trigonal InIr2Te3 (P-3m1) by r²SCAN+rVV10 => plasma frequency 3.17 eV, rms Fermi velocity 3.96 ×10⁵ m/s, resistivity times mean free path 21.1 ×10⁻¹⁶ Ω m², lowest plasma frequency 2.54 eV, highest plasma frequency 3.45 eV, resistivity times mean free path along best axis 18.5 ×10⁻¹⁶ Ω m²
rhombohedral Zr2GaC (R3m) by r2SCAN => mean Bader charge (Zr) 1.61 e, mean Bader charge (Ga) -1.03 e, mean Bader charge (C) -2.19 e
monoclinic Sr(N3)F (P21/m) by r2SCAN => elastic constant (C46) 2.6 GPa
triclinic C10H8N2S (P-1) by r²SCAN+rVV10 => gap slope with pressure -130 meV/GPa, computed gap slope with log volume 1.58 eV, computed least direct gap slope with log volume 0.99 eV, hydrostatic bulk modulus 12.2 GPa